DFT results

With rev-vdW-DF2, we obtain for the band of the Hf-O stretch of O bonded to Hf and Y (one mode per cell) at the reacting site after the step Y-O-H* + HfCl4 → Y-O-HfCl3* + HCl (earlier: YCp3 binds at O-H and loses Cp as CpH, then H2O replaces the grafted group's Cp with OH, releasing CpH (twice)) on α-cristobalite SiO$_{2}$(101) surface with 4.9 single silanol groups per nm² (1.6 nm² surface cell) (remark: one OH had gained or lost an atom beforehand, which the equation doesn't show; the product may have lower forms) a ⟨d⟩ of the stretching bonds of 1.849 Å.